{"compound": "BiSbSTe2", "space_group": "C2/m", "method": "DFT (LDA)", "hole mass (harmonic mean over directions) [m_e]": 0.394}
{"compound": "AlScN2", "space_group": "Cm", "method": "vdW-DF-cx", "hole mass (harmonic mean over directions) [m_e]": 0.466}
{"compound": "ScTaO4", "space_group": "P21", "method": "DFT-PBE", "remark": "doubtful", "hole mass (harmonic mean over directions) [m_e]": 2.977}
{"compound": "Zn3CdS2O2", "space_group": "Amm2", "method": "PBE+U", "hole mass (harmonic mean over directions) [m_e]": 0.482}